Calculated properties

Task: estimate the r2SCAN result for an In atom (bonded to 6 O; to 5 O without the defect; 3.72 Å from the defect) at an O vacancy with one H 4.4 Å away (charge +1; as H on metal; the missing O was bonded to 1 In and 2 Ga; the metals nearest to the vacant site are Ga at 2.1 Å, Ga at 2.5 Å, In at 2.7 Å, In at 3.1 Å and Ga at 3.2 Å) in amorphous ternary oxide containing indium and gallium in a mole ratio of 2 to 1 (remark: such values missed their lab check, which had only other elements; a learned potential made the glass).
Answer: ¹¹⁵In quadrupolar coupling constant C_Q -190 MHz and η (EFG) 0.44